Simulation summary

Q: What does LDA give for BiSbTe₃ [P2/m]?
A: The mean atomic volume is 31.9 Å^3/atom.

Q: What does PBE give for Pt6GaSn [P4/mmm]?
A: The lattice constant a is 4.004 angstrom and the c is 7.993 angstrom.

Task: estimate the mBJ result for F₄FeMg [Cmmm].
Answer: magnetic moment per atom 0.67 μ_B/atom

Task: estimate the r2SCAN result for W at the vanadium position (W_V) in Si₄TiV [Amm2] (1 of 6 replaced).
Answer: density of states within about 0.4 eV of the Fermi energy 0.456 states/eV per atom

Task: estimate the PBE+D3(BJ) result for a sheet of HfSe2 [P63/mmc] (4 layers) (remark: doubtful: the cell may not be fully relaxed).
Answer: thickness d from the bottommost to the topmost atom 22.46 angstrom and mean interlayer spacing ⟨d⟩ 6.365 angstrom

Q: What does LDA give for a neutral Cu-site vacancy (VCu) in CuGaS₂ [R3̄m] (28-atom supercell)?
A: The density of states within about 0.4 eV of the Fermi energy is 0.409 states/eV per atom.

Task: estimate the r2SCAN result for Al₂C₂TiV₃ [P3m1].
Answer: density of states within about 0.2 eV of the Fermi energy 0.479 states/eV per atom

Q: What does PBE give for ordered Mg₀.₁₂₅Cd₀.₁₂₅Zn₀.₇₅O [Cm]?
A: The theoretical energy band gap is 0.78 eV.

Task: estimate the PBEsol result for a neutral C-site vacancy (VC) (site 2 of 4) in C₃Nb₂Ta [P2/m] (24-atom supercell, referenced to the pure elements).
Answer: defect formation enthalpy ΔH_f 0.26 eV

Q: What does r2SCAN give for Si at the Sb position (SiSb) in ordered InP₀.₂₅As₀.₅Sb₀.₂₅ [R3m] (1 of 4 replaced) (remark: doubtful: the moment doesn't fit the electron count, so bands are partly filled on this k-mesh)?
A: The net spin magnetic moment per cell is 0.584 Bohr magnetons and the maximum spin magnetic moment on a single atom is 0.054 Bohr magnetons.

Task: estimate the PBE result for the (110) surface of B2 FeRh [Pm-3m] (12.6 Å film).
Answer: magnetic moment per atom 2.10 μ_B/atom

Task: estimate the r2SCAN result for a (101̄0)-oriented surface of delta-AuSn [P6₃/mmc] (7.6 Å thick film) (remark: doubtful: it includes the strain energy of another functional's geometry).
Answer: surface energy per unit area 0.61 J/m²